First-principles data

Zr3Ag3S8 (No. 166), Ag-site Li (6-fold site), sublattice concentration 1/6 / PET-OMat-S (machine-learned potential) / substitution energy: -2.07 eV